SiCl$_{2}$I$_{2}$_ad → SiCl$_{2}$I_ad + I_ad on IrSi (011) (Si-terminated, axes b < a < c) | r²SCAN+rVV10//rev-vdW-DF2 (remark: not checked against measurements) | Δ$_{r}$E for separately adsorbed species -2.02 eV
t-Hf$_{0.5}$Zr$_{0.5}$O$_{2}$:Ni (P42/nmc) with 9.38% Ni on the cation sublattice and 4.69% charge-compensating V_O on the O sublattice, 0 GPa, Zr$_{15}$Hf$_{14}$Ni$_{3}$O$_{61}$ quasirandom supercell, single configuration | r²SCAN+rVV10 (remark: the tetragonal cell is distorted, and is tetragonal only on average) | average volume per cation 32.69 Å³ | total magnetization of the cell, spin only, initialized ferromagnetically 6 μB